Simulation summary

## gallium zinc oxide (amorphous, 2 Ga per 1 Zn), Ga atom (neighbours O at 1.89, 1.91, 1.92, 1.99 and 2.10 Å; nearest metal Zn at 2.73 Å; 3.94 Å from the defect) at an O vacancy (charge +2; the missing O was bonded to 2 Ga and 1 Zn; nearest metals Ga at 1.9 Å, Ga at 2.0 Å, Zn at 2.0 Å, Zn at 3.2 Å and Ga at 3.3 Å)
r2SCAN meta-GGA results
remark: such values missed their lab check; a learned potential made the glass; includes a lasting rearrangement of the glass
⁷¹Ga C_Q: 24.7 MHz
EFG asymmetry parameter η: 0.51

## gallium zinc oxide (amorphous, 1 Ga per 1 Zn), Ga atom (bonded to 5 O; 3.40 Å from the defect) at an O vacancy (charge 0; the missing O was bonded to 1 Ga and 2 Zn; nearest metals Ga at 1.5 Å, Zn at 1.8 Å, Zn at 2.1 Å, Ga at 2.8 Å and Ga at 3.3 Å)
HSE06 on r²SCAN geometries results
remark: such values missed their lab check; a learned potential made the glass
⁷¹Ga C_Q: -12.1 MHz

## non-crystalline In–Ga–Zn oxide with [In]:[Ga]:[Zn] = 2:3:1, Ga atom (bonded to 4 O; 3.35 Å from the defect) at interstitial H (charge -1; as a hydroxyl; nearest metals Zn at 2.4 Å, Zn at 2.5 Å, In at 2.6 Å, Ga at 2.9 Å and Ga at 3.3 Å)
LAK on r²SCAN geometries results
remark: such values missed their lab check; a learned potential made the glass; metals trap two of the electrons, and in HSE06 such forms are almost never as stable as charge +1; includes a lasting rearrangement of the glass
⁷¹Ga C_Q: 8.5 MHz

## non-crystalline In–Ga–Zn oxide with [In]:[Ga]:[Zn] = 1:4:1, Ga atom (neighbours O at 1.84, 1.90, 1.96 and 1.96 Å; H at 1.70 Å; nearest metal Ga at 3.20 Å; 1.7 Å from the defect) at interstitial H (charge -1; as H on metal; nearest metals Ga at 1.7 Å, Ga at 1.8 Å, Ga at 2.7 Å, Ga at 2.9 Å and Zn at 3.2 Å)
HSE06 on r²SCAN geometries results
remark: such values missed their lab check; a learned potential made the glass; usually not the lowest form at this charge
⁷¹Ga C_Q: 15.6 MHz
EFG asymmetry parameter η: 0.48